Calculated properties

WC predicts that TaW3 (space group Cmcm, orthorhombic) has a density of states within about 0.2 eV of the Fermi energy of 0.372 states/eV per atom.
DFT-r2SCAN predicts that ordered In0.5Ga0.5Bi (space group P-4m2, tetragonal) (on the lattice of InGaSb2) has a density of states within about 0.2 eV of the Fermi energy of 0.042 states/eV per atom.
optB88-vdW predicts that La2PdIrMg4 (space group Amm2, orthorhombic) has a density of states within about 0.2 eV of the Fermi energy of 0.594 states/eV per atom.
r2SCAN+SOC predicts that ordered NdNiGe0.5Si0.5 (space group P-6m2, hexagonal) has a density of states within about 0.2 eV of the Fermi energy of 0.862 states/eV per atom, a maximum atom-resolved spin moment of 2.779 μ_B and a maximum absolute site-resolved orbital moment m_orb of 0.603 μ_B.